Calculations on defective SrZrO3 in the perovskite structure with 1 Sr vacancy and 2 Zr-site Nb per 8 f.u. (lowest arrangement found, stress-free, space group P1, pseudocubic axes a ≤ b ≤ c) with r²SCAN+rVV10 (remark: not checked against measurements; the cell is polar, so this may be a frozen ferroelectric's response; includes local shifts around the defects) yield an ionic polarization from formal charges of 4.7 μC/cm².
With LDA, we obtain for defective SrZrO3 in the perovskite structure with 1 O vacancy and 1 Zr-site Sr per 8 f.u. (lowest arrangement found, stress-free, space group P1, pseudocubic axes a ≤ b ≤ c) (remark: not checked against measurements; the cell is polar, so this may be a frozen ferroelectric's response; includes local shifts around the defects) an ionic polarization from formal charges of 12.6 μC/cm².
Calculations on perovskite CaTiO3 with 1 Ca replaced by Na and 1 O by F in a supercell of 8 formula units (lowest arrangement found, stress-free, space group Pm, pseudocubic axes a ≤ b ≤ c) with PBEsol (remark: not checked against measurements; the perovskite cell's tilts and polarity may come from its cation order; the cell is polar, so this may be a frozen ferroelectric's response; includes local shifts around the defects) yield an ionic polarization from formal charges of 14.1 μC/cm².
Calculations on perovskite-type BaTiO3 co-doped on the Ba sublattice with 1 La and 1 Na per 8 formula units (lowest arrangement found, stress-free, space group Cm, pseudocubic axes a ≤ b ≤ c) with r²SCAN+rVV10 (remark: not checked against measurements; the cell is polar, so this may be a frozen ferroelectric's response; includes local shifts around the defects) yield an ionic polarization from formal charges of 21.6 μC/cm².